Calculated properties

formula	space group	method	main component V$_{zz}$ of the EFG tensor at Pd [×10²¹ V/m²]	EFG asymmetry parameter η at the Pd site	magnitude of the Pd quadrupole coupling constant [MHz]	maximum palladium nuclear quadrupole resonance (NQR) frequency [MHz]
Ba$_{4}$Pd$_{2}$Bi$_{5}$	P2/m, monoclinic	r2SCAN+rVV10	8.38	0.66	134	37.5